Computed values

* H1 In1 Li2 O8 P2 [P2₁, monoclinic]: r2SCAN shifted to the HSE06 gap photon energy at which the direct absorption coefficient reaches 1 μm⁻¹ 6.92 eV, calculated optical absorption onset relative to Eg 0.78 eV, photon energy at which the direct absorption coefficient reaches 10 μm⁻¹ 7.36 eV, direct optical absorption coefficient α at λ = 589 nm 0.00 per μm, photovoltaic efficiency limit of a 0.5 μm film from direct optical transitions 0.0 %